Simulation summary

protolytic cleavage of a ligand from SnCl4 by CH3C(O)OH yielding Sn(CH3C(O)O)Cl3 and HCl in the gas phase by ωB97X-D3(BJ) -> Sn-O distance (new bond in the first product) 2.08 Å, Sn-O Mayer bond order (new bond in the first product) 1.07, Hirshfeld charge on the Sn in the first product 0.60 e, H-Cl distance (new bond in the second product) 1.28 Å, H-Cl Mayer bond order (new bond in the second product) 0.99